According to HSE06, rhombohedral scandium copper silver oxide Sc4Cu3AgO8 [R-3m] has a mixing energy relative to ScCuO2 and ScAgO2 in the R-3m structure of 11.89 meV/atom.